Computed values

At the r2SCAN+rVV10 level, the band of the bend of OH bonded to Si (mixed with the motion of the slab's own bonds; Si-O stretch of OH bonded to Si; the higher in wavenumber of 2 such; 5 modes per cell) at the reacting site before the step O-H* + MoOCl4 → O-MoOCl3* + HCl on alpha-cristobalite SiO2 (101) surface carrying 4.9 × 10¹⁴ single silanols/cm² (lateral cell size 1.6 nm²) shows a relative contribution of the named vibration to the band of 74 %.